DFT results

* Ag3 O4, film, in (010) orientation,, thickness ≈ 9 Å, N substituted for the outermost O: DFT (PBEsol) work function 5.54 eV